{"compound": "YAl3O6", "space_group": "R3", "system": "neutral Y vacancy, 40-atom cell", "method": "optB86b-vdW", "cell spin magnetic moment [Bohr magnetons]": 2.993, "max. atomic spin moment ms [Bohr magnetons]": 0.396}
{"compound": "trigonal InGa5N6", "space_group": "P3m1", "system": "Hg_{Ga} center (site 1 of 5), 1/15 substitution", "method": "LDA", "remark": "doubtful", "cell spin magnetic moment [Bohr magnetons]": 0.255, "max. atomic spin moment ms [Bohr magnetons]": 0.053}
{"compound": "monoclinic Mo4SSe3Te4", "space_group": "Pm", "system": "neutral V_{Se} center (site 3 of 3), 24 atoms per supercell", "method": "r2SCAN+rVV10", "remark": "doubtful", "cell spin magnetic moment [Bohr magnetons]": 0.124, "max. atomic spin moment ms [Bohr magnetons]": 0.141}
{"compound": "naquite (iron monosilicide)", "system": "Mn_{Fe} center, 6.25% Mn doping", "method": "PBEsol", "cell spin magnetic moment [Bohr magnetons]": 1, "max. atomic spin moment ms [Bohr magnetons]": 0.646}